First-principles data

With r²SCAN, we obtain for the 13 O atoms (those within 4 Å of the defect) at an O vacancy holding one H (charge -1; as H on metal; the missing O was bonded to 2 In, 1 Ga and 1 Zn; nearest metals Ga at 1.7 Å, Zn at 2.6 Å, In at 2.6 Å, In at 3.0 Å and Zn at 3.4 Å) in InGaZnO₄ (amorphous, low density, 4.75 g/cm³) (remark: not checked against measurements; a learned potential made the glass; it may ionize in a larger cell; metals trap two of the electrons, and in HSE06 such forms are almost never as stable as charge +1; includes a lasting rearrangement of the glass; without the cell's charged background, about 0.2 eV higher per unit of positive charge) a mean initial-state O 1s binding-energy shift (relative to the same atoms without the defect) of -0.20 eV.